HSE06 + SOC gives p-type transport in In1 S4 Sb1 [P2/m] a thermoelectric power (TEP) at room temperature with doping of 1e+18 per cubic centimetre of 532 μV/K, a thermoelectric power (TEP) at room temperature with doping of 1e+19 per cubic centimetre of 335 μV/K, a thermoelectric power (TEP) at room temperature with doping of 1e+20 per cubic centimetre of 152 μV/K and a thermoelectric power (TEP) at room temperature with doping of 1e+21 per cubic centimetre of 43 μV/K.